{"formula": "SnSi5Ge6", "sg": "P-4m2", "xc": "r²SCAN", "theoretical E_g (direct) [eV]": 0.491}
{"formula": "HfGeTe4", "sg": "Cmc21", "case": "+1.5% biaxial strain in the (010) plane, other dimensions held", "xc": "PBE+D3(BJ)", "remark": "doubtful: the gap is so narrow that the bands may be inverted", "electron band mass [m_e]": 0.28}
{"formula": "bcc elemental iron", "sg": "Im-3m", "xc": "r²SCAN", "mean density of states in a window of roughly ±0.2 eV centred on E_F [states/eV per atom]": 0.751, "average Fermi velocity [10⁵ m/s]": 4.436, "spin polarization around the Fermi energy [%]": -67.50, "Hill shear modulus [GPa]": 66.60, "E_Hill [GPa]": 178.1, "elastic stiffness c11 [GPa]": 230.5, "expt.": "shear modulus 83 GPa (298 K), Young's modulus 200 GPa (bcc, 298 K), C11 237 GPa (bcc, 250 K)"}
{"formula": "intermetallic YCu", "sg": "Pm-3m", "case": "at 3 GPa", "xc": "LDA", "mean density of states in a window of roughly ±0.2 eV centred on E_F [states/eV per atom]": 0.573, "average Fermi velocity [10⁵ m/s]": 5.953}
{"formula": "TaAs", "sg": "I41md", "case": "+3% biaxial strain in the (110) plane", "xc": "PET-OMat-S (machine-learned potential)", "softest optical mode frequency at q = 0 (negative if unstable) [cm-1]": 113.5}
{"formula": "magnesium mercury zinc telluride MgHgZnTe3", "sg": "Imm2", "case": "-1% [010] uniaxial strain", "xc": "LDA", "hole effective mass (harmonic mean over directions) [m_e]": 0.153}
{"formula": "scandium lead selenide Sc2PbSe4", "sg": "Pnma", "xc": "PET-OMAD-S (machine-learned potential)", "heat of formation [eV atom⁻¹]": -1.37}
{"formula": "barium thallium rhenium oxide Ba2TlReO6", "sg": "Fm-3m", "xc": "vdW-DF-C09", "theoretical band gap [eV]": 0.34}
{"formula": "TiPt", "sg": "Pm-3m", "case": "on the lattice of HfPt", "xc": "PW91", "magnetic moment [μB per atom]": 0.00}
{"formula": "potassium scandium titanium oxide KScTi2O6", "sg": "Pmm2", "case": "at 10 GPa", "xc": "PBEsol", "a-axis length [Å]": 3.299, "length of lattice vector b [Å]": 7.383, "length of lattice vector c [Å]": 4.682, "mass per unit volume [g cm⁻³]": 4.016, "⟨d_NN⟩ [Å]": 1.923, "shortest K–neighbor distance in the first coordination shell [Å]": 2.461}
{"formula": "lead titanium tin oxide Pb3Ti2SnO9", "sg": "Cm", "case": "-3% [001] uniaxial strain", "xc": "HSEsol", "theoretical band gap [eV]": 3.39}
{"formula": "LiAgCl2", "sg": "R-3m", "case": "-2% uniaxial strain along [0001]", "xc": "PBE", "electron band mass [m_e]": 0.39}
{"formula": "Mg2SnGeN4", "sg": "Pc", "case": "-1% [001] uniaxial strain", "xc": "PBEsol", "hole effective mass (harmonic mean over directions) [m_e]": 0.503, "E_strained − E_unstrained [meV per atom]": 0.762, "longitudinal stress in uniaxial tension (+) or compression (−) [GPa]": -1.801}
{"formula": "cadmium magnesium zinc selenide CdMgZn2Se4", "sg": "P-42m", "case": "+0.8% equibiaxial strain in (110)", "xc": "HSE06@PBE", "theoretical band gap [eV]": 2.01}
{"formula": "rock-salt lead monoselenide", "case": "-1% equibiaxial strain in (001)", "xc": "revTPSS", "softest optical mode frequency at q = 0 (negative if unstable) [cm-1]": 56.66}
{"formula": "Ge2BiGaS5", "sg": "P3m1", "case": "at 1.5 GPa", "xc": "HSE06", "theoretical E_g (direct) [eV]": 0.853}
{"formula": "W2PtSe2Te4", "sg": "P3m1", "xc": "rev-vdW-DF2", "atomic volume [Å^3/atom]": 24.6}
{"formula": "tantalum zirconium carbide Ta2ZrC3", "sg": "Immm", "case": "at the lattice parameters of Ta2TiC3", "xc": "LDA", "mean density of states in a window of roughly ±0.2 eV centred on E_F [states/eV per atom]": 0.274}
{"formula": "tungsten vanadium nitride WV5N6", "sg": "C2/m", "xc": "PBE", "mass per unit volume [g cm⁻³]": 8.053, "⟨d_NN⟩ [Å]": 2.060, "a-axis length [Å]": 11.81, "length of lattice vector b [Å]": 2.773, "length of lattice vector c [Å]": 7.222, "∠(a, c) of the conventional cell [°]": 114.3}
{"formula": "CGe4Si7", "sg": "Cm", "xc": "r²SCAN", "atomic volume [Å^3/atom]": 19.1}
{"formula": "intermetallic Mo2IrCu", "sg": "Pmm2", "xc": "LDA", "heat of formation [eV atom⁻¹]": -0.06}
{"formula": "anti-CdI2-type dititanium monoxide", "case": "at 2 GPa", "xc": "LAK", "mean density of states in a window of roughly ±0.2 eV centred on E_F [states/eV per atom]": 0.315, "average Fermi velocity [10⁵ m/s]": 4.195}
{"formula": "GaBNP", "sg": "Pmm2", "xc": "r2SCAN+rVV10", "mass per unit volume [g cm⁻³]": 3.182, "⟨d_NN⟩ [Å]": 1.776, "a-axis length [Å]": 3.264, "length of lattice vector b [Å]": 7.076, "length of lattice vector c [Å]": 5.673, "d_avg (Ga site to first-shell neighbours) [Å]": 1.756}
{"formula": "copper(I) chromite", "sg": "C2/m", "case": "at the lattice parameters of PdCrO2", "xc": "PBEsol", "⟨d_NN⟩ [Å]": 1.949, "mean distance d_avg of the 2 nearest atoms from the Cu site [Å]": 1.934}
{"formula": "CuFeC2O6", "sg": "R-3", "xc": "r²SCAN", "maximum local spin moment [μB]": 3.819}
{"formula": "macedonite (lead(II) titanate)", "case": "under biaxial strain of -3.6% in the (001) plane, other dimensions fixed", "xc": "TPSS", "E_strained − E_unstrained [meV per atom]": 47.25, "average in-plane stress (σ_xx + σ_yy)/2 (tensile > 0) [GPa]": -17.65}
{"formula": "lithium indium hafnium oxide LiInHf2O6", "sg": "R3", "case": "-2% [0001] uniaxial strain", "xc": "PBEsol", "a-axis length [Å]": 5.396, "length of lattice vector c [Å]": 14.15, "mass per unit volume [g cm⁻³]": 8.026, "⟨d_NN⟩ [Å]": 2.042, "shortest O–neighbor distance in the first coordination shell [Å]": 2.018, "d_max from O to its first coordination shell [Å]": 2.238}
{"formula": "Ge2Sb2Se5", "sg": "Cm", "xc": "LDA", "heat of formation [eV atom⁻¹]": -0.21}
{"formula": "cobalt palladium nickel germanide Co2Pd3Ni3Ge8", "sg": "Pm", "xc": "SevenNet-0 (machine-learned potential)", "softest optical mode frequency at q = 0 (negative if unstable) [cm-1]": 46.17}
{"formula": "HfZrGeSiO8", "sg": "I-4", "case": "+2.25% [100] uniaxial strain", "xc": "PBEsol", "theoretical E_g (direct) [eV]": 4.026}
{"formula": "HfTaGe2Si2", "sg": "C2", "xc": "MACE-MPA-0 (machine-learned potential)", "remark": "without LO-TO splitting", "maximum zone-center phonon frequency (no LO-TO splitting) [cm-1]": 308}
{"formula": "tricopper germanide", "sg": "P-6m2", "case": "-0.75% equibiaxial strain in (0001)", "xc": "PBEsol", "mean density of states in a window of roughly ±0.2 eV centred on E_F [states/eV per atom]": 0.285, "average Fermi velocity [10⁵ m/s]": 10.05, "average in-plane stress (σ_xx + σ_yy)/2 (tensile > 0) [GPa]": -1.734}